Within r²SCAN+rVV10, a-Ta0.64Si0.23Hf0.13O2.32 (remark: a learned potential made the glass) is found to have an electronic dielectric constant of 3.78 and a static dielectric constant of 15.2.
Within r²SCAN+rVV10, a-Al0.67Hf0.33O1.67 (remark: a learned potential made the glass) is found to have a harmonic heat capacity (100 K) of 0.147 J/(g K), a harmonic heat capacity (150 K) of 0.241 J/(g K), a harmonic heat capacity (200 K) of 0.322 J/(g K), a harmonic heat capacity (250 K) of 0.388 J/(g K), a harmonic heat capacity (300 K) of 0.438 J/(g K) and a harmonic heat capacity (400 K) of 0.506 J/(g K).
Within r²SCAN+rVV10, a-As0.38Ge0.32Te0.3 (remark: a learned potential made the glass) is found to have a harmonic heat capacity (500 K) of 0.273 J/(g K) and a harmonic heat capacity (600 K) of 0.274 J/(g K).
Within HSE06 hybrid DFT, a-Al0.47Y0.41Si0.12O1.56 (remark: a learned potential made the glass) is found to have a theoretical gap with tail states of 5.437 eV.